DFT results

Sc4PTeSeS (P2/m); PBEsol; V/N 19.7 Å³ per atom
MgScIr4 (F-43m), uniaxial [111] strain of +0.5%; r²SCAN; V/N 16.5 Å³ per atom
scheelite-type yttrium vanadate (I4_1/a); HSE06; calculated lowest direct band-gap energy E_dir 4.489 eV; hole effective mass (harmonic mean over directions) 2.332 m_e [observed: YVO4 (I41/amd): band gap 3.7 eV (host lattice of activated phosphor)]
Co4IrAl5 (P4/mmm); PBEsol (remark: doubtful); net spin moment 0.01 Bohr magnetons per atom
AlGaPbBr6 (R3), +1% uniaxial strain along [11-20], other dimensions held; HSE06+D3(BJ); calculated E_gap 3.60 eV
CSe2 (Pa-3), at 2 GPa; SOGGA11-X; calculated E_gap 4.62 eV
B6NAs5 (Pmm2), in the B6NP5 lattice; r²SCAN; calculated lowest direct band-gap energy E_dir 0.333 eV
K2FeSe2 (Ibam); PBEsol (remark: without LO-TO splitting); highest phonon wavenumber at q = 0 (without LO–TO splitting) 243 cm⁻¹
C2H5N7O4 (P2_1/c); r2SCAN+D3(BJ); calculated E_gap 2.49 eV
ZrTiVTe6 (Cm); r2SCAN+D3(BJ) (remark: not the ground state); net spin moment 0.20 Bohr magnetons per atom
FePdPtAu5 (Pmm2); MS-PBEl (remark: not the ground state); net spin moment 0.46 Bohr magnetons per atom
Zr4Se3S (C2); r²SCAN; formation energy from the elements -1.61 eV per atom